{"compound": "monoclinic HfO2", "space_group": "P21/c", "system": "Ca on Hf's site next to Ti on Hf's site", "method": "HSE06 hybrid DFT", "remark": "the host may rearrange around Ca_Hf–Ti_Hf(+2); the host may rearrange around Ca_Hf(0)", "binding energy of the complex (positive if bound) for Fermi level at the host's own trapped hole's level [eV]": 0.68}
{"compound": "monoclinic ZrO2", "space_group": "P2_1/c", "system": "nearest-neighbor V_{O}–V_{O} pair", "method": "HSE06 hybrid DFT", "binding energy of the complex (positive if bound) for Fermi level at the host's own trapped hole's level [eV]": -0.67, "binding energy of the complex (positive if bound) for E_F = E_v + E_g/2 [eV]": -0.67, "binding energy of the complex (positive if bound) for n-type limit, E_F = E_c [eV]": 0.22, "binding energy of the complex (positive if bound) for neutral defects [eV]": 0.04}